Compound  Symmetry  Theory  Maximum long-time d-shell magnetic moment in the paramagnetic phase [μB]  Largest instantaneous d-shell magnetic moment [μB]  Ratio of the quasiparticle effective mass to the band mass
LaNiON  Pmmm  PBEsol+DMFT  0.198  1.075  1.332
L12 TiIr3  Pm-3m  PBEsol+DMFT  0.046  1.565  1.015